## ZnMg5O6 (P4/mmm, no. 123), +3% (001) biaxial strain, out-of-plane dimension fixed
r2SCAN meta-GGA results
average nearest-neighbour interatomic distance: 2.099 Å
distance from zinc to the closest atom in its first coordination shell: 2.128 Å
distance from zinc to the furthest atom in its first coordination sphere: 2.169 Å

## SiAsS (P-1, no. 2), +2.4% axial strain along [100] at fixed cross-section
HSE06+D3 results
average nearest-neighbour interatomic distance: 2.228 Å
distance from arsenic to the closest atom in its first coordination shell: 2.392 Å
distance from arsenic to the furthest atom in its first coordination sphere: 2.469 Å

## NbCoNiAl (F-43m), +2% uniaxial strain along [111], other dimensions held
r2SCAN meta-GGA results
average nearest-neighbour interatomic distance: 2.585 Å
distance from nickel to the closest atom in its first coordination shell: 2.583 Å
distance from nickel to the furthest atom in its first coordination sphere: 2.648 Å

## IrRuLaB2 (I-4m2, no. 119), in the LaRuCoB2 lattice
r2SCAN meta-GGA results
average nearest-neighbour interatomic distance: 2.304 Å
mean bond length between the Ir site and its 4 nearest neighbours: 2.093 Å

## KIrS2 (R3m), +3% uniaxial strain along [0001], other dimensions held
HSE06 hybrid DFT results
average nearest-neighbour interatomic distance: 2.598 Å
distance from potassium to the closest atom in its first coordination shell: 3.168 Å
distance from potassium to the furthest atom in its first coordination sphere: 4.077 Å

## NiV (P2_1/m, no. 11), +1.6% axial strain along [010] at fixed cross-section
r2SCAN meta-GGA results
average nearest-neighbour interatomic distance: 2.465 Å
distance from vanadium to the closest atom in its first coordination shell: 2.465 Å
distance from vanadium to the furthest atom in its first coordination sphere: 2.769 Å

## Zr3Ge (Pm-3m), on the lattice of Ti3Ge
r2SCAN meta-GGA results
average nearest-neighbour interatomic distance: 2.826 Å
mean bond length between the Zr site and its 12 nearest neighbours: 2.826 Å

## L12 Pd3Pt (Pm-3m, no. 221), -3% (001) biaxial strain, out-of-plane dimension fixed
r2SCAN meta-GGA results
average nearest-neighbour interatomic distance: 2.683 Å
distance from palladium to the closest atom in its first coordination shell: 2.683 Å
distance from palladium to the furthest atom in its first coordination sphere: 2.725 Å

## TaZrScO6 (P4_2nm, no. 102), +2.4% (001) biaxial strain, out-of-plane dimension fixed
HSE06 hybrid DFT results
average nearest-neighbour interatomic distance: 2.030 Å
distance from zirconium to the closest atom in its first coordination shell: 2.096 Å
distance from zirconium to the furthest atom in its first coordination sphere: 2.147 Å

## WTa4 (R-3m, no. 166), in the V4W lattice
r2SCAN meta-GGA results
average nearest-neighbour interatomic distance: 2.595 Å
mean bond length between the Ta site and its 14 nearest neighbours: 2.789 Å

## BiInY6O2 (Fm-3m, no. 225), +1% axial strain along [110] at fixed cross-section
r2SCAN meta-GGA results
average nearest-neighbour interatomic distance: 2.596 Å
distance from indium to the closest atom in its first coordination shell: 3.385 Å
distance from indium to the furthest atom in its first coordination sphere: 3.418 Å

## Ga2Cu2S5 (P-3m1, no. 164), in the Mn2Ga2S5 lattice
r2SCAN+rVV10 results
average nearest-neighbour interatomic distance: 2.324 Å
mean bond length between the Cu site and its 6 nearest neighbours: 2.473 Å

## SnZrTiS6 (Cm, no. 8), +1.6% (001) biaxial strain, out-of-plane dimension fixed
r2SCAN+D3(BJ) results
average nearest-neighbour interatomic distance: 2.481 Å
distance from tin to the closest atom in its first coordination shell: 2.542 Å
distance from tin to the furthest atom in its first coordination sphere: 2.647 Å

## LiRbGeF6 (P312, no. 149), [0001], [1-100] shear strain component = +3.6%
r2SCAN meta-GGA results
average nearest-neighbour interatomic distance: 1.933 Å
distance from lithium to the closest atom in its first coordination shell: 2.026 Å
distance from lithium to the furthest atom in its first coordination sphere: 2.035 Å

## V2Se (P4/nmm, no. 129), in the Ta2Se lattice
r2SCAN+D3(BJ) results
average nearest-neighbour interatomic distance: 2.572 Å
average first-shell bond length around the V site: 2.907 Å

## Hg3BeTeS3 (R3m, no. 160), -2.4% axial strain along [1-100] at fixed cross-section
HSE06 hybrid DFT results
average nearest-neighbour interatomic distance: 2.295 Å
distance from mercury to the closest atom in its first coordination shell: 2.476 Å
distance from mercury to the furthest atom in its first coordination sphere: 2.731 Å

## SnHf2S2Se4 (P3m1, no. 156), +3% (0001) biaxial strain, out-of-plane dimension fixed
r2SCAN+D3(BJ) results
average nearest-neighbour interatomic distance: 2.655 Å
distance from tin to the closest atom in its first coordination shell: 2.628 Å
distance from tin to the furthest atom in its first coordination sphere: 2.713 Å

## Ta2CaO6 (P4/mmm, no. 123), in the SrTa2O6 lattice
r2SCAN meta-GGA results
average nearest-neighbour interatomic distance: 2.049 Å
mean bond length between the Ca site and its 12 nearest neighbours: 2.709 Å

## BiRb2IO6 (Fm-3m, no. 225), in the K2BiIO6 lattice
HSE06 hybrid DFT results
average nearest-neighbour interatomic distance: 2.134 Å
mean bond length between the Rb site and its 12 nearest neighbours: 2.964 Å

## AlTi5C2 (P-6m2, no. 187), in the Zr5AlC2 lattice
r2SCAN meta-GGA results
average nearest-neighbour interatomic distance: 2.475 Å
average first-shell bond length around the Ti site: 2.783 Å

## SnTi4C2Se (P-6m2, no. 187), in the Zr4SnC2Se lattice
r2SCAN meta-GGA results
average nearest-neighbour interatomic distance: 2.452 Å
mean bond length between the Ti site and its 3 nearest neighbours: 2.254 Å

## Bi4P2S3 (P-3m1, no. 164), in the Bi4As2S3 lattice
HSE06+D3 results
average nearest-neighbour interatomic distance: 2.783 Å
mean bond length between the P site and its 6 nearest neighbours: 2.920 Å

## MoV2TiO6 (R3, no. 146), +2.4% (11-20) biaxial strain, out-of-plane dimension fixed
r2SCAN meta-GGA results
remark: doubtful
average nearest-neighbour interatomic distance: 2.008 Å
distance from titanium to the closest atom in its first coordination shell: 1.941 Å
distance from titanium to the furthest atom in its first coordination sphere: 2.106 Å

## TiAgKF6 (P312, no. 149), in the KAgZrF6 lattice
r2SCAN meta-GGA results
average nearest-neighbour interatomic distance: 2.051 Å
mean bond length between the Ti site and its 6 nearest neighbours: 1.883 Å